DFT results

compound, symmetry, theory, result
EuNiAtO6, P312, r2SCAN+U shifted to the HSE06 gap, calculated onset energy in excess of the band gap Eg 0.18 eV; threshold energy for direct absorption of 10 per micrometer 2.09 eV; absorption coefficient at 589 nm from direct transitions 12 per μm; ideal solar cell efficiency for a 0.5 μm thick absorber with direct absorption only 19.0 %
rubidium tetrachlorochromate(II) (Rb₂CrCl₄), I4/mmm, r2SCAN+U+rVV10, wavelength of the reflectance dip 680 nm; reflectance at the dip minimum 3 %
Pb2MgO5, Cmcm, HSE06, calculated bandgap 1.44 eV
IrTe₄V, Pmn2₁, r2SCAN+rVV10, electronic density of states at the Fermi level N(EF) 0.30 per eV per atom
AlBMo MAB phase, -, r²SCAN, ratio of absorption cross-section to particle volume for a small sphere suspended in water at wavelengths of 400 to 700 nm 6.8 μm²/μm³; ratio of absorption cross-section to particle volume for a small sphere suspended in water at wavelengths of 700 to 1350 nm 5.1 μm²/μm³
Ba₅FSb₃, I4/mcm, r2SCAN+rVV10, density of states effective mass for electrons 0.43 m0; electron effective density of states (Nc) at 300 K 7.1e+18 per cm³; energy separation to the next conduction band 0.22 eV; hole effective mass mp* 0.64 m0; valence-band density-of-states effective mass 1.2 m0; 300 K effective density of valence-band states NV 3.2e+19 per cm³
CeSb₃Se₈Tl₃, R3̄m, r2SCAN+rVV10, Ce–Se nearest-neighbor distance 2.87 Å; Sb–Se nearest-neighbor distance 2.87 Å; Tl–Se nearest-neighbor distance 3.22 Å
Ac₂CsF₇, Cmmm, HSE06, calculated minimum vertical gap between the valence and conduction bands 7.64 eV; calculated SOC-corrected band gap 7.41 eV; calculated SOC-corrected minimum direct gap 7.41 eV
HfTi3Al2, P-3m1, r²SCAN, Hf 5d PDOS at EF (states/eV/Hf atom) 0.86; Ti 3d PDOS at EF (states/eV/Ti atom) 1.38; Al 3p PDOS at EF (states/eV/Al atom) 0.18
ω-Fe, P6/mmm, r²SCAN, electronic density of states at the Fermi level N(EF) 0.66 per eV per atom
C9H18F3O3STe2, P-1, r2SCAN+rVV10, electric field gradient (EFG) Vzz at sulfur nuclei 2.61 ×10²¹ V/m²; S-site field-gradient asymmetry parameter 0.09; modulus of the sulfur nuclear quadrupole coupling e²Qq/h 4.38 MHz; highest pure quadrupole resonance frequency of sulfur 2.19 MHz
Pt₃Y, P6₃/mmc, r²SCAN, ωp 4.04 eV; rms band velocity at the Fermi level 3.51 ×10⁵ m/s; figure of merit ρ0λ 12.0 ×10⁻¹⁶ Ω m²; smallest intraband plasma frequency 3.90 eV; maximum plasma energy ħω_p 4.11 eV; resistivity scaling figure of merit ρλ for the best axis 11.6 ×10⁻¹⁶ Ω m²
FeGaSe₈V₃, R3m, r²SCAN, mean atomic volume 20.7 A^3/atom
CaSc2Cu3, P4/mmm, r²SCAN, Sc–Cu nearest-neighbor distance 2.72 Å; Ca–Cu nearest-neighbor distance 3.12 Å
Cu₂In₄Sr₃, C2/m, r²SCAN, mean atomic volume 27.2 A^3/atom
LaS₆Sn₃, P2₁/m, HSE06, calculated bandgap 0.00 eV